1. HgSiPH (P3m1): r2SCAN+rVV10 minimum Si–H interatomic distance 1.49 angstrom, minimum Si–P interatomic distance 2.24 angstrom, minimum Hg–H interatomic distance 3.06 angstrom
2. SnAlAg4 (No. 123): r2SCAN meta-GGA density of states at the Fermi energy 0.21 per eV per atom